HSE06 on r2SCAN+rVV10 geometries predicts that monoclinic (P21/c) ZrO2 with Ba on 3.12% of the cation sites and compensating vacancies on 1.56% of the O sites (clamped to the polar phase's (111) plane at +3% biaxial strain, in its own lowest orientation, one quasi-random Zr31BaO63 cell) (remark: not checked against measurements) has a calculated energy band gap (counting any defect levels) of 5.3 eV.

r2SCAN+rVV10 gives the 180° DW on (21-30) in wurtzite-type CuI (an IDB* with a kink every 2½ cells, whose step moves those kinks, at -3% biaxial strain across the polar axis) (remark: not checked against measurements; small changes of the gap are unreliable) a calculated energy band gap (of a single domain, on the supercell's k-mesh) of 1.7 eV, a calculated energy band gap (with the walls, on the supercell's k-mesh) of 1.7 eV, a valence band edge relative to the single-domain value of -0.04 eV and an Ec − Ec(single domain) of -0.11 eV.

HSE06 on r2SCAN+rVV10 geometries gives Sc-substituted polar orthorhombic Hf0.5Zr0.5O2 with Sc on 6.25% of cation sites and 1.56% of the O sites vacant to compensate it ((001) film at -2% biaxial strain, one quasi-random Hf15Zr15Sc2O63 cell, uniform polarization reversal with oxygen crossing the cation planes, through Pbcm) a calculated energy band gap (at the transition state) of 4.8 eV.

optB86b-vdW gives 3R-stacked bilayer WS2 (AbA BcB) (at +2% biaxial strain, sites lettered from the bottom, anions in capitals) (remark: not checked against measurements) a calculated energy band gap of 1.0 eV.

TASK on r2SCAN+rVV10 geometries predicts that polar Hf0.5Zr0.5O2 with Pca2_1 symmetry in bulk form (ordered alloy, at +2% biaxial strain in its (111) plane) (remark: not checked against measurements) has a calculated energy band gap of 5.3 eV.

HSE06 on r2SCAN+rVV10 geometries predicts that HfO2 in the tetragonal P42/nmc structure with Mg replacing 3.12% of the cations, charge-balanced by vacancies on 1.56% of the O sites (clamped to the polar phase's (001) plane at -1% biaxial strain, in its own lowest orientation, one quasi-random Hf31MgO63 cell) (remark: not checked against measurements; the tetragonal cell is distorted, and is tetragonal only on average) has a calculated energy band gap (counting any defect levels) of 6.0 eV.

HSE06 on r2SCAN+rVV10 geometries predicts that ZrO2 with the monoclinic P21/c structure, Co acceptors on 9.38% of the cation sublattice, O-site vacancies (4.69%) providing charge compensation (stress-free, one quasi-random Zr29Co3O61 cell) (remark: not checked against measurements) has a calculated energy band gap (counting any defect levels) of 4.1 eV.

LDA predicts that Al-substituted polar orthorhombic Hf0.5Zr0.5O2 with Al on 6.25% of cation sites and 1.56% of the O sites vacant to compensate it (clamped to the polar phase's (001) plane at -2% biaxial strain, in its own lowest orientation, one quasi-random Hf15Zr15Al2O63 cell) (remark: not checked against measurements) has a calculated energy band gap (counting any defect levels) of 3.6 eV.

r2SCAN gives tetragonal (P42/nmc) ZrO2 with Ce on 12.5% of the cation sites (clamped to the polar phase's (001) plane at -2% biaxial strain, in its own lowest orientation, one quasi-random Zr28Ce4O64 cell) (remark: not checked against measurements) a calculated energy band gap (counting any defect levels) of 2.5 eV.

r2SCAN+rVV10 predicts that bilayer α-In2Se3 with oppositely polarized layers (tetrahedral sides inward) in AcBbA BcCaB registry (at +1% biaxial strain, sites lettered from the bottom, anions in capitals) (remark: not checked against measurements; a layer's own planes slip at some shifts, so it may keep its form only by symmetry) has a calculated energy band gap of 0.9 eV.

HSE06 on r2SCAN+rVV10 geometries gives Ca-substituted polar orthorhombic ZrO2 with Ca on 6.25% of cation sites and 3.12% of the O sites vacant to compensate it (stress-free, one quasi-random Zr30Ca2O62 cell, lowest unconstrained path found for polarization reversal in 32 formula units) (remark: the polar phase is strongly distorted) a calculated energy band gap (at the transition state) of 5.2 eV.

PBEsol predicts that TiO2 (anatase) ((112) film at -2% biaxial strain, space group C2/c) (remark: not checked against measurements) has a calculated energy band gap of 2.1 eV.